Simulation summary

With DFT (PBEsol), we obtain for SrLiSb [P-6m2] (remark: without LO-TO splitting) a maximum zone-center phonon frequency (no LO-TO splitting) of 388 cm^-1.
With PET-OMAD-S+D3(BJ) (machine-learned potential), we obtain for Au2ZnSiS4 [Pmn21] (-3.6% biaxial strain in the (001) plane) (remark: doubtful: it relaxed to a cell whose proportions differ from the given one's by over 8%; without LO-TO splitting) a maximum zone-center phonon frequency (no LO-TO splitting) of 549 cm^-1.